Na2LiCoH6, (110) film, about 7 Å thick, with Cl for the outermost H by GGA-PBEsol (remark: doubtful: the cell's symmetry or starting geometry may have kept it from a lower structure) -> WF 3.99 eV
IrRu (11-20) (space group No. 187), 5.4 Å film by r²SCAN -> WF 4.71 eV
CoPtGe (11-20) (space group No. 156), 6.1 Å film by GGA-PBEsol -> WF 4.86 eV
Sc3PdNi2 (space group P4/mmm), (110) surface, 8.9 Å film by GGA-PBEsol -> WF 3.57 eV